Calculations on Nb2FePt3 (R-3m) (on the lattice of Hf2FePt3) with PBE yield a density of electronic states g(E) within roughly 0.2 eV on either side of the Fermi level of 1.213 states/eV per atom, a spin polarisation in the vicinity of the Fermi level of -10.68 % and a maximum local spin moment of 2.810 μB.